DFT results

When IrSb2 [Fm-3m] is calculated with r2SCAN, the resistivity at 300 K is 18.2 μΩ cm.
We ran r2SCAN on Nb2WMo4 [R3m] and found that its resistivity at 300 K is 5.9 μΩ cm.